Within PBEsol, orthorhombic Ag₂CuZn₃ (space group Cmmm) is found to have a compression modulus of 120 GPa.